DFT results

MgZn7Se8 (F-43m), Rh on Zn's site, an ordered alloy, on the 4b site with 4 Se neighbours at a mean 2.47 Å / r2SCAN meta-GGA (remark: the spin is unsure) / unpaired electrons (charge +2): 1 / unpaired electrons (charge +1): 2 / unpaired electrons (charge 0): 3 / unpaired electrons (charge -1): 2 / local moment on the Rh atom (charge +2, in its PAW sphere): 0.65 μB / local moment on the Rh atom (charge +1, in its PAW sphere): 1.28 μB